Simulation summary

With DFT (LDA), we obtain for matlockite (PbFCl) ((001) in-plane biaxial strain of -2.25%, no out-of-plane cell relaxation) (remark: without LO-TO splitting) a maximum zone-center phonon frequency (no LO-TO splitting) of 321 cm^-1.
With WC, we obtain for Mo6GaBi intermetallic in Pm-3 a mean density of states in a window of roughly ±0.2 eV centred on E_F of 0.536 states/eV per atom.
Calculations on gold copper germanide (AuCuGe2) in P-3m1 ((10-10) biaxial strain, ε = +1%) with vdW-DF-cx yield a mean density of states in a window of roughly ±0.2 eV centred on E_F of 0.357 states/eV per atom and an average band velocity magnitude at E_F of 9.957 10⁵ m/s.
Calculations on TiSiC2 in R3m with DFT (PBEsol) yield a mean atomic volume of 11.6 A^3/atom.
Calculations on fluorite-type PtIn2 ((001) in-plane biaxial strain of +2%, no out-of-plane cell relaxation) with DFT (r2SCAN) yield a min. optical phonon freq. at Γ (imag. as negative) of 121.2 cm^-1.
Calculations on tungsten vanadium oxide (WVO4) in Cmmm with PET-OMat-S (machine-learned potential) (remark: doubtful: it relaxed to a cell whose proportions differ from the given one's by over 8%) yield a compression modulus of 211 GPa.
Calculations on wurtzite lanthanum nitride with DFT (PBEsol) (remark: without LO-TO splitting) yield a maximum zone-center phonon frequency (no LO-TO splitting) of 379 cm^-1.
Calculations on a two-dimensional (2D) nanosheet of Cl2 Ni1 O8 with HSEsol yield an ionisation energy of 9.97 eV.